First-principles data

- TiNi₂Zn (P4/mmm): r²SCAN Im ε_inter at ħω = 3 eV 18, Im ε_inter at ħω = 5 eV 7.0